Calculated properties

## niobium nickel silicide (NbNiSi₂) in Pmm2, no. 25
DFT (PBEsol) results
density of states within about 0.4 eV of the Fermi level: 0.447 states/eV per atom

## Ta2CS in Amm2, +0.8% biaxial strain in the (001) plane
DFT (PBEsol) results
remark: doubtful: the average over energy may be far from the value at the Fermi level itself, and can even change the other way
density of states within about 0.4 eV of the Fermi level: 0.330 states/eV per atom